Formula & Space group & System & Functional & Remark & Result \\
\hline
AlPt9Sn2 & P4/mmm, tetragonal & neutral aluminum on the tin site (Al_Sn), supercell size: 24 atoms, reference: pure elements & DFT-HSE06 & doubtful: it includes the strain energy of another functional's geometry & defect formation enthalpy ΔHf -0.94 eV \\
As2O8SrZr & C2/m, monoclinic & silicon-on-arsenic substitution (Si_As), 1 out of 6 & DFT-r2SCAN & - & cell spin magnetic moment 1 Bohr magnetons; maximum local spin moment 0.650 Bohr magnetons \\
N5NbZr4 & R-3m, rhombohedral & neutral interstitial hydrogen (H_i), supercell size: 30 atoms, reference: pure elements & SevenNet-l3i5 (machine-learned potential) & - & defect formation enthalpy ΔHf 1.19 eV \\
cadmium metagermanate (CdGeO3) & C2/c, monoclinic & - & N12-SX & - & calculated min. direct gap 3.571 eV \\
Ni5Pd(11-20) & P-6m2, hexagonal & 5.1 Å slab & vdW-DF-C09 & doubtful: it includes the strain energy of another functional's geometry & surface formation energy 2.75 J/m2 \\
CGe3Si4 & Pmm2, orthorhombic & phosphorus-on-silicon substitution (P_Si) (site 8 of 8), 6.25% P-doped & HSE12 & - & density of electronic states g(E) within roughly 0.4 eV on either side of the Fermi level 0.083 states/eV per atom \\
ordered Ga0.625Al0.375As0.875Sb0.125 & Pm, monoclinic & neutral arsenic-site vacancy (V_As) (site 4 of 7), supercell of 32 atoms & DFT-r2SCAN & doubtful & cell spin magnetic moment 0.000 Bohr magnetons; maximum local spin moment 0.000 Bohr magnetons \\
Ru5ScV4(1 1 0) & P4/mmm, tetragonal & 8.5 Å slab & HISS & - & calculated energy gap 0.00 eV \\
Ni5Ga2Si & I4/mmm & (100) surface, 9.1 Å film & DFT-PBEsol & - & surface formation energy 1.85 J/m2 \\
CuTaTi & P4/nmm, tetragonal & - & DFT-PBEsol & - & heat of formation -0.08 eV/atom \\
Ta2Ge & I4/mcm & - & vdW-DF-C09 & - & density of electronic states g(E) within roughly 0.4 eV on either side of the Fermi level 0.604 states/eV per atom \\
Mg2TiZr2(1 1 0) & I4/mmm, tetragonal & 6.4 Å slab & DFT-r2SCAN & - & ⟨dNN⟩ 2.964 angstrom; film thickness (nucleus to nucleus) 4.357 angstrom; shortest interatomic distance 2.826 angstrom \\